monoclinic HfO₂ (space group P2₁/c, monoclinic), Irᵢ, N↑ − N↓ equivalent to 0 μB at q = +1 and 1 μB at q = 0 | r2SCAN (remark: one charge is never the lowest (negative U); this method missed its lab check) | (0/1+) CTL above the VBM: 4.08 eV | (0/1+) CTL below the CBM: 0.51 eV
3C-SiC (space group F-43m), B on Si's site next to B on Si's site, in its lowest form at each charge | r2SCAN (remark: not checked against measurements) | (1-/0) CTL above the VBM: 0.66 eV | linear pressure coefficient of ε(0/-1) − E_VBM: -3 meV/GPa | pressure coefficient of the energy separation from the (0/-1) level up to the CBM: 0 meV/GPa
beta-Si3N4 (space group P63/m), interstitial Ti, net spin 3 μB at charge +1 and 2 μB at charge 0 | HISS (remark: one charge is never the lowest (negative U); this method missed its lab check) | (0/1+) CTL above the VBM: 5.94 eV | (0/1+) CTL below the CBM: 0.69 eV
2H-WS2 (space group P63/mmc), interstitial N | DD-RSH-CAM (remark: a lower state may be missing; this method missed its lab check) | (1-/0) CTL above the VBM: 0.69 eV | (1-/0) CTL below the CBM: 0.93 eV
2H-MoS₂, Sb_Mo | HSE06 (remark: this method missed its lab check) | (1-/0) CTL above the VBM: 0.22 eV | (1-/0) CTL below the CBM: 1.23 eV
diamond cubic Si (space group Fd-3m), interstitial Fe next to interstitial H, net spin 2 μB at charge +1 and 3 μB at charge 0, in a metastable form at charge 0 | r2SCAN (remark: this method missed its lab check) | (0/1+) CTL above the VBM: 0.65 eV | (0/1+) CTL below the CBM: 0.13 eV
InGaZnO4 (space group P2/m), vacancy of Ga next to interstitial H, with its cations ordered, net spin 1 μB at charge -1 and 0 μB at charge -2 | DD-r2SCAN (remark: one charge is never the lowest (negative U)) | (2-/1-) CTL above the VBM: 1.92 eV | (2-/1-) CTL below the CBM: 2.16 eV
diamond-cubic Ge (space group Fd-3m), interstitial C, net spin 0 μB at charge 0 and 1 μB at charge -1 | r2SCAN (remark: the spin is unsure; this method missed its lab check) | (1-/0) CTL above the VBM: 0.34 eV | (1-/0) CTL below the CBM: 0.11 eV
triclinic ordered Hf₀.₅Zr₀.₅O₂ (space group P-1, triclinic), Au_Zr, alloy with ordered site occupancies | DD-RSH-CAM (remark: spin-orbit coupling matters here, and is left out; less sure for a partly filled d or f shell) | (1-/1+) CTL above the VBM: 1.84 eV | (1-/1+) CTL below the CBM: 4.68 eV | (2-/1-) CTL above the VBM: 3.80 eV | (2-/1-) CTL below the CBM: 2.71 eV | (3-/2-) CTL above the VBM: 4.44 eV | (3-/2-) CTL below the CBM: 2.08 eV
monoclinic O₂Zr, Rh_Zr, lowest-energy configuration for each charge state | r2SCAN (remark: not checked against measurements) | (1-/0) CTL above the VBM: 1.34 eV | linear pressure coefficient of ε(0/-1) − E_VBM: 10 meV/GPa | pressure coefficient of the energy separation from the (0/-1) level up to the CBM: -9 meV/GPa
2H-WSe2 (space group P63/mmc), interstitial Au | r2SCAN+rVV10 with HSE06 band edges (remark: a lower state may be missing; spin-orbit coupling matters here, and is left out; less sure for a partly filled d or f shell; a charge may not be stable) | (0/1+) CTL above the VBM: 1.07 eV | (0/1+) CTL below the CBM: 0.43 eV | (1-/0) CTL above the VBM: 1.18 eV | (1-/0) CTL below the CBM: 0.32 eV
Ga on In's site in free-standing monolayer InSe | rev-vdW-DF2 (remark: such values missed their lab check) | (1+/2+) CTL above the VBM: -1.11 eV | (1+/2+) CTL below the CBM: 2.57 eV | ε(+2/+1) vs. vacuum: -7.27 eV | (0/1+) CTL above the VBM: -0.27 eV | (0/1+) CTL below the CBM: 1.73 eV | ε(+1/0) vs. vacuum: -6.43 eV